Simulation summary

Within HSE, the Ge(Si)–V(Si) pair in diamond cubic elemental silicon (space group #227) (charge +1, spin 1/2, about Cs symmetry, nucleus: Si with 4 Si at 2.35 to 2.36 Å, 3.84 Å from the atom with the most spin) (remark: sensitive to the k-mesh; the isotropic part lacks core polarization) is found to have an isotropic HFCC of ²⁹Si of -27.5 MHz and a ²⁹Si dipolar hyperfine coupling T (A∥ = a_iso + 2T) of -4.82 MHz.